## melt-quenched amorphous InGaZnO₄ (quench rate 270 K/ps), Zn atom (bonded to 4 O; 2.49 Å from the defect) at interstitial H (charge +1; as a hydroxyl; nearest metals Ga at 2.5 Å, Zn at 2.5 Å, Ga at 2.7 Å, Ga at 3.4 Å and In at 3.4 Å)
HSE06 on r2SCAN geometries results
remark: such values missed their lab check; a learned potential made the glass
⁶⁷Zn quadrupole coupling C_Q (eQV_zz/h): -21.9 MHz

## amorphous In-Zn-O with In:Zn = 1:3, Zn atom (neighbours O at 1.94, 1.96 and 2.03 Å; H at 1.64 Å; nearest metal Zn at 2.79 Å; 1.64 Å from the defect) at an O vacancy holding two H (charge 0; as two H on metals; the missing O was bonded to 2 In and 2 Zn; nearest metals Zn at 1.9 Å, Zn at 2.3 Å, In at 2.4 Å, In at 2.6 Å and Zn at 2.7 Å)
LAK on r2SCAN geometries results
remark: such values missed their lab check; a learned potential made the glass; includes a lasting rearrangement of the glass
⁶⁷Zn quadrupole coupling C_Q (eQV_zz/h): 31.0 MHz
asymmetry parameter of the nuclear quadrupole interaction: 0.49

## In-Ga-Zn oxide (amorphous, 1:1:2 metal atomic ratio), Zn atom (bonded to 4 O at 1.90 to 2.11 Å), quenched structure 1, no defects
HSE06 on r2SCAN geometries results
remark: such values missed their lab check; a learned potential made the glass
⁶⁷Zn quadrupole coupling C_Q (eQV_zz/h): -25.1 MHz